MgAl2Ge2Se6 in I-42m
functional: r²SCAN+rVV10
density ρ: 3.74 g cm⁻³
ΔE vs. competing phases: 51 meV atom⁻¹
cohesive energy per atom: 3.83 eV per atom